amorphous multicomponent oxide with In, Ga and Zn cations in a mole ratio of 2:3:1, Ga atom (bonded to 5 O; 3.96 Å from the defect) at an O vacancy (charge 0; the missing O was bonded to 1 In and 2 Ga; nearest metals Ga at 1.6 Å, Ga at 1.6 Å, In at 2.3 Å, Ga at 3.5 Å and Ga at 3.8 Å)
functional: r2SCAN meta-GGA
remark: not checked against measurements; a learned potential made the glass; with the core hole its sign may differ
initial-state Ga 1s core-level binding energy shift relative to the Ga average in the defect-free film: -0.27 eV
initial-state ΔBE(Ga 1s) vs. the same atom without the defect: 0.14 eV

amorphous multicomponent oxide with In, Ga and Zn cations in a mole ratio of 3:2:1, Ga atom (bonded to 4 O; 3.87 Å from the defect) at interstitial H (charge -1; as a hydroxyl; nearest metals Ga at 2.4 Å, In at 2.5 Å, In at 2.8 Å, In at 3.0 Å and In at 3.6 Å)
functional: r2SCAN meta-GGA
remark: not checked against measurements; a learned potential made the glass; it may ionize in a larger cell; metals trap two of the electrons, and in HSE06 such forms are almost never as stable as charge +1; without the cell's charged background, about 0.2 eV higher per unit of positive charge; with the core hole its sign may differ
initial-state Ga 1s core-level binding energy shift relative to the Ga average in the defect-free film: 0.05 eV
initial-state ΔBE(Ga 1s) vs. the same atom without the defect: 0.10 eV

amorphous In-Ga-O with In:Ga = 1:1, Ga atom (bonded to 4 O; 3.71 Å from the defect) at two interstitial H from a split H2 (charge 0; as one H on metal and a hydroxyl; the metals nearest to either H are In at 1.8 Å, Ga at 2.3 Å, In at 2.7 Å, In at 2.7 Å and In at 2.8 Å)
functional: r2SCAN meta-GGA
remark: not checked against measurements; a learned potential made the glass; with the core hole its sign may differ
initial-state Ga 1s core-level binding energy shift relative to the Ga average in the defect-free film: 0.02 eV
initial-state ΔBE(Ga 1s) vs. the same atom without the defect: 0.02 eV

amorphous Ga-Zn oxide (Ga:Zn = 2:1), Ga atom (bonded to 3 O and 1 H; to 4 O without the defect; 1.69 Å from the defect) at interstitial H (charge -1; as H on metal; nearest metals Zn at 1.7 Å, Ga at 1.7 Å, Ga at 3.2 Å, Ga at 3.3 Å and Ga at 3.4 Å)
functional: r2SCAN meta-GGA
remark: not checked against measurements; a learned potential made the glass; usually not the lowest form at this charge; includes a lasting rearrangement of the glass; without the cell's charged background, about 0.2 eV higher per unit of positive charge; with the core hole its sign may differ
initial-state Ga 1s core-level binding energy shift relative to the Ga average in the defect-free film: 0.44 eV
initial-state ΔBE(Ga 1s) vs. the same atom without the defect: 0.21 eV

amorphous Ga-Zn oxide (Ga:Zn = 1:1), Ga atom (with a share of the trapped electrons; neighbours O at 1.85, 1.88 and 2.09 Å; nearest metal Ga at 2.52 Å; 1.67 Å from the defect) at an O vacancy holding one H (charge -1; as H on metal; the missing O was bonded to 2 Ga and 1 Zn; nearest metals Ga at 1.2 Å, Ga at 1.7 Å, Zn at 2.7 Å, Ga at 3.5 Å and Zn at 3.6 Å)
functional: r2SCAN meta-GGA
remark: not checked against measurements; a learned potential made the glass; metals trap two of the electrons; without the cell's charged background, about 0.2 eV higher per unit of positive charge; with the core hole its sign may differ
initial-state Ga 1s core-level binding energy shift relative to the Ga average in the defect-free film: 0.44 eV
initial-state ΔBE(Ga 1s) vs. the same atom without the defect: 0.06 eV

amorphous In-Ga-O with In:Ga = 1:2, Ga atom (bonded to 4 O; 2.23 Å from the defect) at an O vacancy (charge +2; the missing O was bonded to 1 In and 2 Ga; nearest metals Ga at 2.1 Å, In at 2.1 Å, Ga at 2.2 Å, Ga at 2.6 Å and Ga at 3.4 Å)
functional: r2SCAN meta-GGA
remark: not checked against measurements; a learned potential made the glass; without the cell's charged background, about 0.2 eV higher per unit of positive charge; with the core hole its sign may differ
initial-state Ga 1s core-level binding energy shift relative to the Ga average in the defect-free film: 0.29 eV

amorphous In-Ga oxide (In:Ga = 2:1), Ga atom (bonded to 4 O; to 5 O without the defect; 3.18 Å from the defect) at an O vacancy holding one H (charge -1; as H on metal; the missing O was bonded to 1 In and 2 Ga; nearest metals In at 1.7 Å, Ga at 1.9 Å, Ga at 2.4 Å, In at 3.2 Å and Ga at 3.4 Å)
functional: r2SCAN meta-GGA
remark: not checked against measurements; a learned potential made the glass; it may ionize in a larger cell; metals trap two of the electrons, and in HSE06 such forms are almost never as stable as charge +1; without the cell's charged background, about 0.2 eV higher per unit of positive charge; with the core hole its sign may differ
initial-state Ga 1s core-level binding energy shift relative to the Ga average in the defect-free film: -0.18 eV
initial-state ΔBE(Ga 1s) vs. the same atom without the defect: 0.19 eV

amorphous Ga-Zn-O with Ga:Zn = 1:2, Ga atom (bonded to 4 O; 3.35 Å from the defect) at interstitial H (charge -1; as H on metal; nearest metals Zn at 1.7 Å, Ga at 1.7 Å, Ga at 2.7 Å, Zn at 2.8 Å and Zn at 3.1 Å)
functional: r2SCAN meta-GGA
remark: not checked against measurements; a learned potential made the glass; usually not the lowest form at this charge; without the cell's charged background, about 0.2 eV higher per unit of positive charge; with the core hole its sign may differ
initial-state Ga 1s core-level binding energy shift relative to the Ga average in the defect-free film: -0.11 eV
initial-state ΔBE(Ga 1s) vs. the same atom without the defect: 0.08 eV

amorphous multicomponent oxide with In, Ga and Zn cations in a mole ratio of 1:2:1, Ga atom (bonded to 5 O; 2.64 Å from the defect) at interstitial H (charge -1; as H on metal; nearest metals Ga at 1.5 Å, Ga at 2.6 Å, Ga at 2.8 Å, Ga at 3.4 Å and Zn at 3.4 Å)
functional: r2SCAN meta-GGA
remark: not checked against measurements; a learned potential made the glass; usually not the lowest form at this charge; includes a lasting rearrangement of the glass; without the cell's charged background, about 0.2 eV higher per unit of positive charge; with the core hole its sign may differ
initial-state Ga 1s core-level binding energy shift relative to the Ga average in the defect-free film: -0.08 eV
initial-state ΔBE(Ga 1s) vs. the same atom without the defect: -0.07 eV

InGaZnO4 with an amorphous structure, Ga atom (bonded to 4 O; 3.41 Å from the defect) at an O vacancy with one H 2.4 Å away (charge -1; as H on metal; the missing O was bonded to 3 In and 1 Ga; the metals nearest to the vacant site are Ga at 1.4 Å, In at 1.9 Å, In at 2.1 Å, In at 2.5 Å and Ga at 3.4 Å)
functional: r2SCAN meta-GGA
remark: not checked against measurements; a learned potential made the glass; it may ionize in a larger cell; metals trap two of the electrons, and in HSE06 such forms are almost never as stable as charge +1; without the cell's charged background, about 0.2 eV higher per unit of positive charge; with the core hole its sign may differ
initial-state Ga 1s core-level binding energy shift relative to the Ga average in the defect-free film: -0.24 eV
initial-state ΔBE(Ga 1s) vs. the same atom without the defect: -0.32 eV

Ga2O3 with an amorphous structure, Ga atom (bonded to 6 O; 3.82 Å from the defect) at an O vacancy holding one H (charge +1; as H on metal; the missing O was bonded to 3 Ga; nearest metals Ga at 1.7 Å, Ga at 1.9 Å, Ga at 2.8 Å, Ga at 2.9 Å and Ga at 3.2 Å)
functional: r2SCAN meta-GGA
remark: not checked against measurements; a learned potential made the glass; without the cell's charged background, about 0.2 eV higher per unit of positive charge; with the core hole its sign may differ
initial-state Ga 1s core-level binding energy shift relative to the Ga average in the defect-free film: -0.62 eV
initial-state ΔBE(Ga 1s) vs. the same atom without the defect: -0.01 eV

amorphous In-Ga-Zn oxide (In:Ga:Zn = 1:3:2), Ga atom (bonded to 4 O; 3.86 Å from the defect) at interstitial H (charge -1; as H on metal; nearest metals Zn at 1.7 Å, Zn at 1.7 Å, Ga at 2.6 Å, Ga at 3.0 Å and Zn at 3.6 Å)
functional: r2SCAN meta-GGA
remark: not checked against measurements; a learned potential made the glass; usually not the lowest form at this charge; without the cell's charged background, about 0.2 eV higher per unit of positive charge; with the core hole its sign may differ
initial-state Ga 1s core-level binding energy shift relative to the Ga average in the defect-free film: 0.18 eV
initial-state ΔBE(Ga 1s) vs. the same atom without the defect: -0.03 eV

amorphous multicomponent oxide with In, Ga and Zn cations in a mole ratio of 2:1:3, Ga atom (bonded to 4 O; 2.63 Å from the defect) at interstitial H (charge -1; as a hydroxyl; nearest metals Ga at 2.3 Å, Zn at 2.6 Å, Ga at 2.6 Å, In at 2.8 Å and In at 2.8 Å)
functional: r2SCAN meta-GGA
remark: not checked against measurements; a learned potential made the glass; metals trap two of the electrons, and in HSE06 such forms are almost never as stable as charge +1; includes a lasting rearrangement of the glass; without the cell's charged background, about 0.2 eV higher per unit of positive charge; with the core hole its sign may differ
initial-state Ga 1s core-level binding energy shift relative to the Ga average in the defect-free film: 0.06 eV
initial-state ΔBE(Ga 1s) vs. the same atom without the defect: 0.22 eV

amorphous In-Ga-O with In:Ga = 1:5, Ga atom (bonded to 5 O; 3.39 Å from the defect) at interstitial H (charge -1; as a hydroxyl; nearest metals Ga at 2.3 Å, Ga at 2.6 Å, In at 2.7 Å, Ga at 2.8 Å and Ga at 3.1 Å)
functional: r2SCAN meta-GGA
remark: not checked against measurements; a learned potential made the glass; metals trap two of the electrons, and in HSE06 such forms are almost never as stable as charge +1; without the cell's charged background, about 0.2 eV higher per unit of positive charge; with the core hole its sign may differ
initial-state Ga 1s core-level binding energy shift relative to the Ga average in the defect-free film: 0.09 eV
initial-state ΔBE(Ga 1s) vs. the same atom without the defect: 0.19 eV

amorphous Ga-Zn-O with Ga:Zn = 5:1, Ga atom (bonded to 4 O; 2.93 Å from the defect) at an O vacancy (charge 0; the missing O was bonded to 3 Ga; nearest metals Ga at 1.5 Å, Ga at 1.7 Å, Ga at 2.9 Å, Ga at 3.0 Å and Zn at 3.5 Å)
functional: r2SCAN meta-GGA
remark: not checked against measurements; a learned potential made the glass; with the core hole its sign may differ
initial-state Ga 1s core-level binding energy shift relative to the Ga average in the defect-free film: 0.12 eV
initial-state ΔBE(Ga 1s) vs. the same atom without the defect: 0.00 eV

amorphous multicomponent oxide with In, Ga and Zn cations in a mole ratio of 1:1:2, Ga atom (neighbours O at 1.85, 1.85 and 1.85 Å; H at 1.62 Å; nearest metal In at 2.98 Å; 1.62 Å from the defect) at an O vacancy holding one H (charge +1; as H on metal; the missing O was bonded to 2 Ga and 1 Zn; nearest metals Ga at 1.7 Å, Zn at 2.1 Å, Ga at 2.4 Å, Zn at 3.5 Å and Zn at 3.6 Å)
functional: r2SCAN meta-GGA
remark: not checked against measurements; a learned potential made the glass; without the cell's charged background, about 0.2 eV higher per unit of positive charge; with the core hole its sign may differ
initial-state Ga 1s core-level binding energy shift relative to the Ga average in the defect-free film: 0.65 eV
initial-state ΔBE(Ga 1s) vs. the same atom without the defect: 0.61 eV

amorphous multicomponent oxide with In, Ga and Zn cations in a mole ratio of 3:1:2, Ga atom (bonded to 4 O; 3.75 Å from the defect) at two interstitial H from a split H2 (charge 0; as one H on metal and a hydroxyl; the metals nearest to either H are Zn at 1.6 Å, Zn at 1.9 Å, Ga at 2.3 Å, Zn at 2.5 Å and In at 2.7 Å)
functional: r2SCAN meta-GGA
remark: not checked against measurements; a learned potential made the glass; includes a lasting rearrangement of the glass; with the core hole its sign may differ
initial-state Ga 1s core-level binding energy shift relative to the Ga average in the defect-free film: -0.12 eV
initial-state ΔBE(Ga 1s) vs. the same atom without the defect: 0.08 eV

amorphous multicomponent oxide with In, Ga and Zn cations in a mole ratio of 2:1:2, Ga atom (bonded to 4 O; 3.55 Å from the defect) at an O vacancy (charge +2; the missing O was bonded to 2 In and 1 Zn; nearest metals In at 2.2 Å, In at 2.3 Å, Zn at 2.5 Å, Zn at 2.9 Å and Ga at 3.5 Å)
functional: r2SCAN meta-GGA
remark: not checked against measurements; a learned potential made the glass; without the cell's charged background, about 0.2 eV higher per unit of positive charge; with the core hole its sign may differ
initial-state Ga 1s core-level binding energy shift relative to the Ga average in the defect-free film: 0.33 eV
initial-state ΔBE(Ga 1s) vs. the same atom without the defect: 0.16 eV

amorphous multicomponent oxide with In, Ga and Zn cations in a mole ratio of 3:1:1, Ga atom (bonded to 4 O; 3.14 Å from the defect) at interstitial H (charge -1; as H on metal; nearest metals Zn at 1.7 Å, In at 1.8 Å, Zn at 2.8 Å, Ga at 3.1 Å and In at 3.2 Å)
functional: r2SCAN meta-GGA
remark: not checked against measurements; a learned potential made the glass; usually not the lowest form at this charge; without the cell's charged background, about 0.2 eV higher per unit of positive charge; with the core hole its sign may differ
initial-state Ga 1s core-level binding energy shift relative to the Ga average in the defect-free film: 0.20 eV
initial-state ΔBE(Ga 1s) vs. the same atom without the defect: 0.00 eV

amorphous multicomponent oxide with In, Ga and Zn cations in a mole ratio of 5:1:6, Ga atom (bonded to 4 O; 2.62 Å from the defect) at interstitial H (charge -1; as a hydroxyl; nearest metals Zn at 2.5 Å, Zn at 2.6 Å, Ga at 2.6 Å, Zn at 2.7 Å and Zn at 3.0 Å)
functional: r2SCAN meta-GGA
remark: not checked against measurements; a learned potential made the glass; it may ionize in a larger cell; metals trap two of the electrons, and in HSE06 such forms are almost never as stable as charge +1; includes a lasting rearrangement of the glass; without the cell's charged background, about 0.2 eV higher per unit of positive charge; with the core hole its sign may differ
initial-state Ga 1s core-level binding energy shift relative to the Ga average in the defect-free film: -0.10 eV
initial-state ΔBE(Ga 1s) vs. the same atom without the defect: 0.14 eV

amorphous multicomponent oxide with In, Ga and Zn cations in a mole ratio of 1:3:6, Ga atom (bonded to 4 O; 2.55 Å from the defect) at an O vacancy (charge +2; the missing O was bonded to 1 Ga and 2 Zn; nearest metals Zn at 2.3 Å, Zn at 2.4 Å, Ga at 2.5 Å, Zn at 2.9 Å and Ga at 3.0 Å)
functional: r2SCAN meta-GGA
remark: not checked against measurements; a learned potential made the glass; without the cell's charged background, about 0.2 eV higher per unit of positive charge; with the core hole its sign may differ
initial-state Ga 1s core-level binding energy shift relative to the Ga average in the defect-free film: 0.29 eV
initial-state ΔBE(Ga 1s) vs. the same atom without the defect: 0.75 eV

amorphous In-Ga-O with In:Ga = 3:1, Ga atom (bonded to 4 O; 3.67 Å from the defect) at interstitial H (charge -1; as H on metal; nearest metals Ga at 1.7 Å, In at 2.0 Å, Ga at 2.6 Å, In at 3.6 Å and Ga at 3.7 Å)
functional: r2SCAN meta-GGA
remark: not checked against measurements; a learned potential made the glass; usually not the lowest form at this charge; without the cell's charged background, about 0.2 eV higher per unit of positive charge; with the core hole its sign may differ
initial-state Ga 1s core-level binding energy shift relative to the Ga average in the defect-free film: 0.10 eV
initial-state ΔBE(Ga 1s) vs. the same atom without the defect: -0.10 eV

amorphous multicomponent oxide with In, Ga and Zn cations in a mole ratio of 4:1:1, Ga atom (bonded to 4 O; 3.76 Å from the defect) at an O vacancy holding two H (charge 0; as two H on metals; the missing O was bonded to 3 In and 1 Zn; nearest metals In at 2.2 Å, Zn at 2.2 Å, In at 2.3 Å, In at 2.5 Å and Ga at 3.2 Å)
functional: r2SCAN meta-GGA
remark: not checked against measurements; a learned potential made the glass; with the core hole its sign may differ
initial-state Ga 1s core-level binding energy shift relative to the Ga average in the defect-free film: -0.11 eV
initial-state ΔBE(Ga 1s) vs. the same atom without the defect: -0.02 eV

amorphous In-Ga-Zn oxide (In:Ga:Zn = 1:4:1), Ga atom (bonded to 4 O; 3.74 Å from the defect) at an O vacancy holding one H (charge +1; as H on metal; the missing O was bonded to 1 In, 1 Ga and 1 Zn; nearest metals Ga at 1.9 Å, In at 2.2 Å, Zn at 2.2 Å, Ga at 3.4 Å and Ga at 3.6 Å)
functional: r2SCAN meta-GGA
remark: not checked against measurements; a learned potential made the glass; without the cell's charged background, about 0.2 eV higher per unit of positive charge; with the core hole its sign may differ
initial-state Ga 1s core-level binding energy shift relative to the Ga average in the defect-free film: -0.16 eV
initial-state ΔBE(Ga 1s) vs. the same atom without the defect: -0.21 eV